Calculations on ordered CdTe$_{0.5}$Se$_{0.5}$ (space group P$\bar{4}$m2) with BLYP (remark: doubtful: it includes the strain energy of another functional's geometry) yield an energy of mixing from CdTe and CdSe in the F-43m structure of 14.68 meV/atom.